TiPt4 (space group Imma), (100) surface, 7.9 Å film / HISS (remark: doubtful: it includes the strain energy of another functional's geometry) / γ<sub>surf</sub> 2.29 J m⁻²
orthorhombic strontium oxide (SrO<sub>2</sub>) (space group Cmcm, orthorhombic), (100) facet, 10.3 Å film / r²SCAN+D3(BJ) / E<sub>vac</sub> − E<sub>VBM</sub> 4.27 eV
hexagonal Ti<sub>3</sub>Sn, platinum incorporated on the tin sublattice, 16.7% Pt / r²SCAN+SOC (remark: doubtful: the average over energy may be far from the value at the Fermi level itself, and can even change the other way) / density of electronic states g(E) within roughly 0.4 eV on either side of the Fermi level 1.107 states/eV per atom
GeSiO4 (space group P21/c), (001) surface, 4.7 Å film / HSE06@PBE / calculated smallest direct gap 6.256 eV